Computed values

[r2SCAN with a full core hole] amorphous Ga2O3 (a-Ga2O3), O atom (neighbours Ga at 1.86 Å (which has 5 O), Ga at 1.88 Å (4 O), Ga at 2.01 Å (4 O); 2.1 Å from the defect) at an O vacancy (charge +2; the missing O was bonded to 3 Ga; nearest metals Ga at 1.9 Å, Ga at 2.2 Å, Ga at 2.9 Å, Ga at 3.0 Å and Ga at 3.2 Å), spectrum broadened by 1 eV, photon energies calibrated using the experimental ZnO peak (remark: such values missed their lab check; a learned potential made the glass; includes a lasting rearrangement of the glass): onset of the O K-edge absorption (where the cross-section reaches 0.25 Mb) = 532.71 eV, centroid of the O K-edge absorption (over 528 to 548 eV) = 538.67 eV, peak energy of the O K-edge absorption (1st of 5 peaks) = 533.8 eV, peak energy of the O K-edge absorption (2nd of 5 peaks) = 536.4 eV, peak energy of the O K-edge absorption (3rd of 5 peaks) = 538.0 eV, peak energy of the O K-edge absorption (4th of 5 peaks) = 539.9 eV
[rev-vdW-DF2] elementary step SiH2Cl2* → SiHCl2* + H* on the Si termination of NbSi2(10-12) at 16.3 nm⁻² F precoverage, in-plane cell area 1.53 nm² (remark: this method missed its lab check on clean surfaces' barriers; the layer has a lower arrangement that the search missed; the surface itself rearranges; counts from the reactant's rearranged layer; may include a further rebuilding of the surface; no saddle, and the path may rise further): energy of the proposed path's top relative to the gas-phase reactant = 0.99 eV
[HISS] wurtzite AlN (space group P63mc), C on N's site next to a vacancy of Al, net spin 1 μB at charge +1 and 0 μB at charge 0, in a metastable form at charge +1 (remark: it has rearranged away from the named sites; one charge is never the lowest (negative U); the same atoms are lower as another defect): mass-weighted displacement ΔQ between the charge states (+1/0) = 1.83 amu^½ Å, largest displacement of an atom between the charge states (+1/0) = 0.19 Å
[BEEF-vdW on rev-vdW-DF2 geometries] bare GaN(10-10), ordered monolayer of the thiol C6H5F9S (R-SH → RS* + H*, R = 1H,1H,2H,2H-perfluorohexyl, H* on a surface anion), 2.43 molecules per nm², 2 per cell (remark: not checked against measurements): reaction energy per molecule (from the uncoated surface and the gas, negative if favourable) = -2.92 eV
[r2SCAN + T-matrix] tetragonal GeO2, F_O, defect charge of +1 (remark: not checked against measurements; the defect's scattering is probably a little low; a charged defect's resonance can depend on the cell's size): lowest resonant phonon-scattering frequency (sharp or broad, from the scattering phase shifts) = 8.6 THz
[LC-ωPBE-D3(BJ)/SMD//B3LYP-D4] aqueous oxidation of the Si-Si bond of SiH(OSiH3)(SiH3)-SiH3 (a cluster model of silicon's native oxide) by ClO⁻, alternative path (not the lowest found) via multi-step oxidation, 3 extra explicit waters, 1 M etchant (remark: this method missed its lab check; only the oxidant's O transfer was searched, and its Cl transfer may be much faster): Gibbs energy barrier at 25 °C (largest rise from the reactants or any minimum reached first) = 69.7 kJ/mol
[RPBE on r2SCAN geometries] hexagonal V2AlC (space group P63/mmc, no. 194), Sc diffusion via vacancies, on the Al sublattice, in a pair with one Al vacancy (remark: the same calculation in r2SCAN missed its lab check; an upper bound): activation energy of diffusion at a fixed vacancy concentration = 0.83 eV
[HISS] alpha-quartz SiO2 (space group P3221, no. 154), (V_O + Al_Si) complex, net magnetization 0 μB (q = +1), 1 μB (q = 0), metastable geometry for q = 0 (remark: one charge is never the lowest (negative U)): mass-weighted displacement ΔQ between the charge states (+1/0) = 4.09 amu^½ Å, largest displacement of an atom between the charge states (+1/0) = 0.64 Å
[RPBE] Ir/Pt(111) (single adatom) (remark: the same calculation in r2SCAN+rVV10 missed its lab check on barriers): hopping diffusion barrier in the easiest direction = 0.362 eV, barrier for exchange with a surface atom = 0.934 eV
[HISS] Si dangling bond (backed by two C and one N) with added OH near the interface of nitrided SiO2 on 4H-SiC(11-20), interface 2, 0.7 Å inside the 4H-SiC (remark: one site in one model; the site was built around H, so may be tight; a lower structure may be missing; its depth differs with its charge; not checked against measurements): binding energy (positive if bound) relative to a free OH radical (charge 0 before and after) = 5.49 eV, binding energy (positive if bound) relative to a free OH radical (Fermi level at the VBM of 4H-SiC) = 3.84 eV, binding energy (positive if bound) relative to a free OH radical (Fermi level at mid-gap of 4H-SiC) = 5.49 eV, binding energy (positive if bound) relative to a free OH radical (Fermi level at the CBM of 4H-SiC) = 5.05 eV
[r2SCAN+rVV10] hydroxylated m-HfO2(-111) surface (OH coverage: 2.3 nm⁻² terminal, 2.3 nm⁻² bridging), band of the S-O stretch of O bonded to S (one mode per cell) at the reacting site after the step OH* + MeSO3H → O3SMe* + H2O, in-plane cell area of 1.3 nm² (remark: such values missed their lab check in r2SCAN+rVV10; the product may have lower forms): harmonic wavenumber = 1252 cm-1, harmonic wavenumber with D in place of H = 1249 cm-1
[RPBE//rev-vdW-DF2] transfer of the cyclic CCHCHCHCH ligand from adsorbed Ir(cyclo[CCHCHCHCH])(CH2CHCHCH2) to the Ir(100) surface, giving Ir(CH2CHCHCH2)* and cyclo[CCHCHCHCH]* (remark: an adsorbate's ring lies on the surface, and has nearly left its metal): activation barrier from the adsorbed reactant = 0.85 eV
[r2SCAN+rVV10] a single Al adatom at an A step (with a square microfacet), with In in every second site of its edge, of Al(111) (remark: this method missed its lab check on metal adatoms; the adatom is metastable, as it's lower once it enters or rearranges the surface; the added element's arrangement is assumed): adsorption energy at the step's foot, from the free atom (negative if bound) = -3.441 eV
[r2SCAN on HSE06 geometries] cubic MgO (space group Fm-3m, no. 225), (N_O + N_O) complex, charge +3, spin 1/2, about C2v symmetry, nucleus: O with 6 Mg at 2.07 to 2.15 Å, 2.87 Å from the atom with the most spin, mean of 4 alike: quadrupole coupling eQVzz/h of ¹⁷O = 0.50 MHz, net spin on the atom (in its Voronoi cell) = 0.007 electrons
[r2SCAN+rVV10] one Br atom on free-standing monolayer 1H-MoS2 with a double S vacancy spanning both faces at minimum separation, permeation TS (remark: bonds of the sheet break open; new bonds form within the sheet): net spin moment = 1 μB, size of the largest atomic moment that opposes the main one (in its PAW sphere) = 0.12 μB, size of the largest atomic moment (in its PAW sphere) = 0.55 μB
[HSE06] PbZrO3 (space group Pbam), interstitial Cu, with the pure elements as reservoirs (remark: a lower state may be missing; not checked against measurements): formation energy with Fermi level in mid gap = 1.23 eV, most stable charge with Fermi level in mid gap = 1 e, formation energy with Fermi level at valence band top (charge +3) = -2.81 eV, formation energy with Fermi level at valence band top (charge +2) = -2.24 eV, formation energy with Fermi level at valence band top (charge +1) = -0.73 eV, formation energy with Fermi level at valence band top (charge -1) = 6.17 eV
[r2SCAN with HSE06 band edges] cubic ordered AlSb0.125As0.875 (space group F-43m, no. 216), Cl_As, ordered alloy, Wyckoff 24g, coordinated by 4 Al at an average distance of 2.47 Å, most favourable growth limit, chemical potentials relative to the elemental phases of -2.37 eV (Cl) and -1.25 eV (As) (remark: not checked against measurements): formation energy with Fermi level at valence band top (charge +2) = 0.28 eV, formation energy with Fermi level at valence band top (charge +1) = 1.62 eV, formation energy with Fermi level at valence band top (charge 0) = 2.17 eV, formation energy with Fermi level at valence band top (charge -2) = 6.34 eV, formation energy with Fermi level in mid gap = 1.94 eV
[ωB97M-V/SMD//B3LYP-D4 with 12 explicit outer waters and a learned potential's vibrations] aqueous conversion of [Co(H3SiO4)(OH)(H2O)4]⁺ (octahedral, singlet, ligand bound by 1 O, protonated at O ×3) to [Co(H3SiO4)(OH)(H2O)4]⁺ (octahedral, quintet, ligand bound by 1 O, protonated at O ×3), ligand, in any protonation state: silicate (remark: not checked against measurements; unsure by about 10 kJ/mol): standard Gibbs energy change at 25 °C = 16.0 kJ/mol
[rev-vdW-DF2] MoF5(g) + 13/4 SiH3N(CH3)2(g) → MoSi2(s) + 5/4 SiF4(g) + 13/4 HN(CH3)2(g) + 13/4 H2(g) (remark: this method missed its lab check, putting depositions too far uphill): electronic reaction energy = -6.75 eV, reaction free energy with each gas at 1 bar (200 °C) = -8.12 eV, reaction free energy with each gas at 1 bar (300 °C) = -8.43 eV, reaction free energy with each gas at 1 bar (400 °C) = -8.73 eV
[r2SCAN] ZnSe (F-43m) with N replacing 3.12% of the Se atoms (6.9×10²⁰ cm⁻³), periodically repeated neutral dopants, lattice constants fixed at the undoped r2SCAN values, no SOC (remark: not checked against measurements): dopant scattering potential for holes (rms matrix element times cell volume, between states 0.55 Å⁻¹ apart and 0.19 eV from the band edge) = 37 eV Å³
[LDA] P42/nmc tetragonal HfO2, La on 12.5% of cation sites, compensating O vacancies on 3.12% of O sites, film constrained in plane to the (111) net of the polar phase, biaxially strained by 0%, own lowest-energy orientation, alloy modeled by one Hf28La4O62 SQS (remark: the same calculation in r2SCAN+rVV10 missed its lab check; the tetragonal cell is distorted, and is tetragonal only on average; nearer to cubic than to tetragonal): energy relative to the polar Pca21 film = -24.8 meV per formula unit
[LAK on r2SCAN geometries] amorphous In-Zn-O with In:Zn = 2:1, O atom (bonded to 2 In and 1 Zn at 1.96 to 2.13 Å), undefected host, quenched structure no. 6 (remark: such values missed their lab check; a learned potential made the glass): quadrupole coupling C_Q of ¹⁷O = 2.74 MHz
[PBEsol on r2SCAN geometries] interstitial Nb in amorphous Ru50Zr50, geometry-optimized from the largest cavities, site average (remark: the same calculation in r2SCAN missed its lab check; a learned potential made the glass; some hops end in hardly any well; single hops understate the barrier to diffusion): barrier of the easiest single hop = 1.30 eV
[HSE06 on r2SCAN geometries] amorphous In-Ga-O with In:Ga = 2:1, O atom (bonded to 2 In and 1 Ga; 3.63 Å from the defect) at an O vacancy holding two H (charge 0; as two H on metals; the missing O was bonded to 1 In and 2 Ga; nearest metals Ga at 1.9 Å, Ga at 2.0 Å, In at 2.5 Å, In at 3.1 Å and In at 3.3 Å) (remark: such values missed their lab check; a learned potential made the glass): quadrupole coupling C_Q of ¹⁷O = 6.12 MHz